DFT results

Within r²SCAN, the Mo-terminated A15 Mo3Si(001) / 7 F atoms per nm² / Mo2Si-terminated A15 Mo3Si(001) junction (listed in order from bottom to top, close-packed rows aligned in plane) (remark: an idealized interface; a lower structure may exist) is found to have a mean Bader charge of the interlayer's F atoms of -0.76 e, a shortest F-Si contact of 1.74 Å and a shortest F-Mo contact of 2.06 Å.

The reaction Si-O + HCl → Si-Cl + H-O of one molecule with one Si-O bond in borosilicate glass with four B to 15 Si (modelled as Si30B8O72) (at one 1.63 Å bond picked for a low product, with the attacked Si bonded to 4 O, and the leaving O to 1 B and 1 Si at an angle of 137° to the bond, with the molecule beside it, before it reacts) was studied in r2SCAN+rVV10 (remark: the glass is a bond-switching model), where its Bader atomic charge Q of the attacked silicon centre equals 3.27 e, its AIM charge on the departing oxygen atom equals -1.63 e, its QTAIM charge of the molecule's Cl atom equals -0.31 e and its net atomic charge of the transferred H from Bader analysis equals 0.33 e.

Within harmonic transition-state theory on optB88-vdW//rev-vdW-DF2, the reaction HCOOH* → HCO* + OH* on Mo(321) precovered with 9.0 CO per nm² (1.11 nm² cell) (remark: the same calculation in rev-vdW-DF2 missed its lab check on clean surfaces' barriers; the layer rearranges into a higher form than its reference, and a lower one may exist; the layer has a lower arrangement that the search missed; the barrier may be too high, as the path starts above the reactants' lowest state; the search may have missed a lower arrangement of the layer) is found to have a log10 of the reverse rate coefficient in s⁻¹ per surface site at 300 °C, for unit coverages of the reacting species of -0.4.

The reaction CH3* + H* → CH4(g) (recombinative desorption) at two bonded surface atoms (Ga-CH3 and P-H) on otherwise unpassivated GaAs(110) surface (1.35 nm² supercell) was studied in transition-state theory on ωB97M-V//r2SCAN+rVV10 (remark: r2SCAN+rVV10 missed its lab check on barriers; a higher saddle may lie on the way), where its log₁₀ of the first-order rate constant for barrier crossing at 400 °C, in s⁻¹ equals -2.2, its log₁₀ of the first-order rate constant for barrier crossing at 550 °C, in s⁻¹ equals 0.6 and its log₁₀ of the first-order rate constant for barrier crossing at 700 °C, in s⁻¹ equals 2.6.

Within r²SCAN, P42/nmc-phase Hf<sub>0.5</sub>Zr<sub>0.5</sub>O<sub>2</sub> whose cation sites are 6.25% Y and whose anion sites are 3.12% H (cell and ions relaxed to zero stress, single Hf<sub>15</sub>Zr<sub>15</sub>Y<sub>2</sub>O<sub>62</sub>H<sub>2</sub> SQS cell) (remark: the same calculation in r2SCAN+rVV10 missed its lab check; the tetragonal cell has distorted in this method) is found to have an energy relative to the polar o-phase (Pca2_1) of 41.5 meV per formula unit.

Within r2SCAN+rVV10, tetragonal Hf<sub>0.5</sub>Zr<sub>0.5</sub>O<sub>2</sub> (P42/nmc) doped with carbon on 1.56% of the anion sites, charge-balanced by oxygen vacancies on 1.56% of the O sites (cell and ions relaxed to zero stress, single Hf<sub>16</sub>Zr<sub>16</sub>CO<sub>62</sub> SQS cell) (remark: this method missed its lab check) is found to have an energy relative to the polar o-phase (Pca2_1) of 26.0 meV per formula unit.

Within HSE06, a H–Li defect pair (H<sub>i</sub>–Li<sub>Ga</sub>) in monoclinic gallium oxide (at the Ga site with 4 O neighbors (average distance 1.84 Å), spin moment 1 μB in the 0 charge state and 0 μB in the -1 charge state) is found to have a mass-weighted atomic displacement between the relaxed 0 and -1 charge states of 2.32 amu^½ Å and a maximum displacement of any atom between the q = 0 and q = -1 geometries of 0.23 Å.

a 5-atom Pd cluster on clean beta-phase Si<sub>3</sub>N<sub>4</sub>(0001) (lowest-energy 3D or upright configuration) was studied in r2SCAN+rVV10 (remark: the surface is metastable, as it has a lower form), where its closest Pd···Pd contact within the cluster equals 2.55 Å, its min. distance to a surface nitrogen atom equals 2.17 Å, its total Bader charge of the cluster equals -0.45 e, its total Hirshfeld spin moment of the cluster equals 0.0 μB and its binding energy of the cluster to the surface, relative to the free cluster in the same frozen geometry (positive if bound) equals 11.08 eV.